First-principles data

Within r2SCAN+U shifted to the HSE06 gap, Cs2UI5Cl in I4mm is found to have a long-wavelength index of refraction of 1.87, an electronic contribution to the dielectric constant of 3.51, an index of refraction n for 589 nm light of 1.94, a long-wavelength refractive-index anisotropy of 0.026, an optical birefringence at 589 nm of 0.031 and a direct absorption onset at α = 1 μm⁻¹ of 2.78 eV.

triclinic V4O3F9 in No. 1 was studied in r2SCAN+U shifted to the HSE06 gap, where its long-wavelength index of refraction equals 1.92, its electronic contribution to the dielectric constant equals 3.69, its index of refraction n for 589 nm light equals 2.08, its long-wavelength refractive-index anisotropy equals 0.521, its optical birefringence at 589 nm equals 0.736 and its direct absorption onset at α = 1 μm⁻¹ equals 2.76 eV.